{"formula": "Si(100)-(2×1) surface with every surface dimer terminated by one I per atom", "case": "etch step (*Si)2(*SiI)SiI + I(g) → (*Si)2SiI2 + *SiI• (I• breaking the Si-Si dimer bond), lateral cell area of 1.18 nm²", "xc": "r2SCAN+rVV10", "remark": "a ligand bridges two atoms, which the equation doesn't show; includes the strain of a crowded layer; its electronic state is in doubt; without the halogen atom's spin-orbit coupling", "difference in zero-point vibrational energy between the product and the separated reactants [eV]": 0.02}